Within r2SCAN, of the electrons alone, at long wavelengths, ordered K0.5Na0.5Te [P63/mmc, hexagonal] is found to have a birefringence Δn of 0.455 and a refractive index of 2.177.

Within r2SCAN, Ag2IrBr6 [P-31m] is found to have a smallest principal value of ħω_p of 1.60 eV, a solar-weighted absorptance of a planar surface of 82 %, a −ε′/ε″ (633 nm) of 0.00, an optical reflectivity at a wavelength of 633 nm of 13 % and a luminous transmittance in daylight (10 nm film) of 85 %.